crystal & case & functional & remark & segregation energy from a substitutional site in bulk Cu (negative if bound) [eV] \\
\hline
Ni at the Σ5 (210)[001] symmetric tilt grain boundary in fcc Cu & substituting on the most open Cu site, one solute atom per 0.86 nm² & DFT (r2SCAN) & this method missed its lab check & 0.19 \\